DFT results

| crystal | symmetry | theory | result |
|---|---|---|---|
| β-Li₂SnO₃ | - | HSE06 | calculated min. direct gap 5.23 eV; calculated band gap in the presence of spin-orbit coupling 5.10 eV; calculated SOC-corrected minimum direct gap 5.23 eV |
| V₉O₂₁(PO₄) | I4̄ | HSE06 | calculated min. direct gap 2.14 eV; calculated band gap in the presence of spin-orbit coupling 1.86 eV |
| Ag₂ScInO₄ | P3̄m1 | HSE06 | calculated min. direct gap 3.13 eV; calculated band gap in the presence of spin-orbit coupling 2.17 eV |
| CsK₂At₃ | P3̄m1 | HSE06 | calculated min. direct gap 3.95 eV; calculated band gap in the presence of spin-orbit coupling 3.04 eV; calculated SOC-corrected minimum direct gap 3.04 eV |
| LiCa₂YSe₄ | P2/m | HSE06 | calculated min. direct gap 2.11 eV; calculated band gap in the presence of spin-orbit coupling 1.97 eV; calculated SOC-corrected minimum direct gap 1.97 eV |
| KNiCl3 | P63cm | HSE06 | calculated min. direct gap 4.50 eV |
| BaCrSn₂Cl₈ | P1̄ | HSE06 | calculated min. direct gap 3.19 eV; calculated band gap in the presence of spin-orbit coupling 3.16 eV |
| Ac2RuO6 | P21/c | HSE06 | calculated min. direct gap 1.18 eV |
| Ca₂MgP₂ | Cmc2₁ | HSE06 | calculated min. direct gap 2.39 eV; calculated band gap in the presence of spin-orbit coupling 2.11 eV |
| CH₂N₆O₂ | P1̄ | HSE06 | calculated min. direct gap 4.70 eV; calculated band gap in the presence of spin-orbit coupling 4.65 eV |
| PuB₁₂ | Fm3̄m | r2SCAN | calculated min. direct gap 0.44 eV; calculated band gap in the presence of spin-orbit coupling 0.00 eV |
| Ba₃NpN₄ | Pmn2₁ | HSE06 | calculated min. direct gap 1.68 eV |
| Rb₂NaScF₆ | Fm3̄m | HSE06 | calculated min. direct gap 9.38 eV; calculated band gap in the presence of spin-orbit coupling 9.36 eV |
| CsSO₃Cl | P2₁/c | HSE06 | calculated min. direct gap 6.23 eV; calculated band gap in the presence of spin-orbit coupling 6.23 eV |
| InGa2UBr8 | P2/m | HSE06 | calculated min. direct gap 1.15 eV |
| Mg₂OSe | Pmmn | GW (G₀W₀@r2SCAN) | calculated min. direct gap 4.57 eV; quasiparticle residue at the top of the valence band 0.80; quasiparticle renormalization factor Z at the CBM 0.83; calculated band gap in the presence of spin-orbit coupling 4.50 eV; calculated SOC-corrected minimum direct gap 4.53 eV |